Calculated properties

| crystal | case | theory | result |
|---|---|---|---|
| CCHCHCHCHC adsorbed on Ir(111) already carrying 5.8 O adatoms per square nanometre | A = 1.03 nm² | rev-vdW-DF2 | minimum adsorbate–surface C–Ir distance 2.01 Å; maximum C–C bond distance in the adsorbate 1.42 Å |
| CH₃N(CH)CH* on Al/Ir-terminated IrAl(110) | - | rev-vdW-DF2 | minimum adsorbate–surface C–Ir distance 1.95 Å; intra-adsorbate C–H bond length 1.10 Å; longest C-N bond length in the adsorbate 1.48 Å |